First-principles data

compound, symmetry, theory, result
Mg2ZrAu4Ge, P4/mmm, r²SCAN+SOC, density of states within about 0.2 eV of the Fermi energy 0.369 states/eV per atom
CaGe2Al2, P4/nmm, PBEsol, formation energy from the elements -0.27 eV atom⁻¹